First-principles data

Formula; Symmetry; Case; Theory; Remark; Result; experiment
lithium triniobate (LiNb3O8); Cm; P = 4 GPa; DFT-PBEsol; -; static k value 26; LiNb3O8 (P21/c) at ambient pressure: static permittivity 34
InGaAl2N4; I-4; +3% biaxial strain in the (001) plane, other dimensions held; DFT (r2SCAN); -; minimum optical phonon frequency ω_min at the Γ point (imaginary modes negative) 181.3 cm^-1; -
RbRhO2; R-3m; -; DFT-PBEsol; -; compression modulus 128 GPa; -
AlGa2N2P; Imm2; -; DFT (r2SCAN); -; formation energy from the elements -0.6 eV per atom; -
InSn3O; Pm-3m; biaxially strained by -1% in the (001) plane; GAM; -; "N(E) within ~0.2 eV of EF 0.401 states/eV per atom; strain energy per atom 1.953 meV per atom; mean in-plane stress σ∥ (positive = tensile) -1.062 GPa"; -
CsRbLi2Hg2Te4; Cmm2; -; PET-MAD-S 1.6 (machine-learned potential); -; "modulus of rigidity (Hill average) 7.18 GPa; VRH Young's modulus 18.50 GPa; maximum zone-centre vibrational frequency of the computational cell 300.8 cm^-1; Poisson's ratio (Voigt–Reuss–Hill average) 0.289; longitudinal sound speed in the polycrystalline material 2.142 km/s; transverse wave speed cT in a polycrystalline solid 1.167 km/s"; -
RuCuCaSi2; I-4m2; -; DFT-PBEsol; "doubtful; without LO-TO splitting"; highest Γ-point phonon frequency 394 cm^-1; -
Sc3Zr; P4/mmm; -; DFT (r2SCAN); doubtful; ρλ along the c-axis 15.07 10⁻¹⁶ Ω m²; -